Calculated properties

In2GaAlP4 (space group R3m), +2.4% uniaxial strain along [11-20] / GFN1-xTB (tight binding) / volume 24.1 Å3/atom
Na3AlCSe (space group Ima2), -1% biaxial strain in the (001) plane / GGA-PBEsol / directional harmonic mean hole mass ⟨1/m_h*⟩⁻¹ 1.629 m0 / strain energy per atom 0.921 meV/atom / mean in-plane normal stress in the tension-positive convention -0.640 GPa